Q: What does SevenNet-0 (machine-learned potential) give for a neutral vacant Hg site in CdHg₂S₃ (space group I4̄m2) (supercell size: 30 atoms, reference: pure elements)?
A: The E_f is 1.9 eV.

Task: estimate the r2SCAN result for Pt₈Te (space group I4/mmm).
Answer: DOS within ~0.4 eV of EF 0.890 states/eV per atom